DFT results

When the product complex (PC) for the ligand exchange NbI5(g) + Al(C2H5)3(g) → Nb(C2H5)I4(g) + Al(C2H5)2I(g) (multiplicity: singlet) is calculated with ωB97X-D3(BJ), the Nb-I internuclear distance for the bond broken in going from reactants to products is 2.93 Å, the Mayer bond order of the reaction's scissile Nb–I bond is 0.71, the Al-C internuclear distance for the bond broken in going from reactants to products is 3.93 Å, the Mayer bond order of the reaction's scissile Al–C bond is 0.00, the Nb–C distance (bond formed in the reaction) is 2.18 Å and the Nb-C Mayer bond order (bond formed by the reaction) is 1.04.

We ran ωB97X-D3(BJ) on the gas-phase formation of Nb(SiCl3)I4 and HI from NbI5 and SiHCl3 by silylation and found that its d(Nb-I) for the reacting bond of reactant 1 is 2.60 Å, its Mayer bond order of the reacting Nb-I bond in the first reactant is 1.27, its Nb partial charge in the first reactant (Hirshfeld scheme) is 0.46 e, its length of the reacting H–Si bond in the second reactant is 1.47 Å and its Mayer bond index for the H-Si bond that reacts in the second reactant is 0.94.